First-principles data

ordered Hf0.5Zr0.5O2 in No. 7, Ti substituting for Hf next to N substituting for O, polar orthorhombic phase, Hf and Zr in alternate (001) planes, charge 0, spin 1/2, on the O site with 2 Hf and 1 Zr at a mean 2.11 Å, about C1 symmetry, nucleus: Hf with 6 O at 2.03 to 2.27 Å and 1 N at 2.26 Å, 2.26 Å from the atom with the most spin; DD-PBE0 on HSE06 geometries (remark: hardly checked against measurements for such a metal; this charge is never the stable one; the isotropic part lacks core polarization); A_iso(¹⁷⁷Hf): -14.7 MHz; axial part (A∥ − A_iso)/2 of the ¹⁷⁷Hf hyperfine tensor: -0.48 MHz
monoclinic HfO2 in P21/c, Ba on Hf's site, charge -1, spin 1/2, about C1 symmetry, nucleus: Hf with 7 O at 2.04 to 2.21 Å, 2.16 Å from the atom with the most spin; DD-PBE0 on HSE06 geometries (remark: this charge is never the stable one; the isotropic part lacks core polarization); A_iso(¹⁷⁷Hf): -9.26 MHz; axial part (A∥ − A_iso)/2 of the ¹⁷⁷Hf hyperfine tensor: -0.49 MHz
sapphire (Al2O3), Hf substituting for Al next to Hf substituting for Al, charge -1, spin 1/2, about Ci symmetry, nucleus: Hf with 6 O at 2.07 to 2.21 Å, part of the defect and with the most spin, mean of 2 alike; r2SCAN on HSE06 geometries (remark: hardly checked against measurements for such a metal; the orbital term is left out, and may be large; the isotropic part lacks core polarization); A_iso(¹⁷⁷Hf): 20.0 MHz; axial part (A∥ − A_iso)/2 of the ¹⁷⁷Hf hyperfine tensor: -7.47 MHz